First-principles data

* brookite (TiO2)_8 cell with 1 O missing and 1 Pb occupying Ti positions, stress-free P1 structure, lowest-energy arrangement identified: r2SCAN+rVV10 (remark: not checked against measurements; the brookite cell is partly reconstructed; the brookite cell's phonons weren't tested) mean Pb–X distance (X = bonded atom) 2.439 Å, CN_eff(Pb) 4.9, mean Ti–X distance (X = bonded atom) 1.904 Å, CN_eff(Ti) 4.9
* Pb-doped Sr2TiO4 (Ruddlesden-Popper phase, 4 Sr replaced per 4 formula units), lowest in energy of the arrangements tried, relaxed to σij = 0, P21/m space group: r2SCAN+rVV10 (remark: not checked against measurements) mean Pb–X distance (X = bonded atom) 2.460 Å, d_min of Pb bonds 2.366 Å, CN_eff(Pb) 4.8, largest lead shift from the ideal position 0.20 Å, mean Sr–X distance (X = bonded atom) 2.646 Å, d_min of Sr bonds 2.465 Å
* PbTiO3 in its perovskite form, (001) film at +3% biaxial strain, space group Pmc21: r2SCAN+rVV10 (remark: not checked against measurements; functionals give different space groups) mean Pb–X distance (X = bonded atom) 2.656 Å, d_min of Pb bonds 2.403 Å, CN_eff(Pb) 8.1, largest lead shift from the ideal position 0.48 Å, mean Ti–X distance (X = bonded atom) 1.899 Å, d_min of Ti bonds 1.813 Å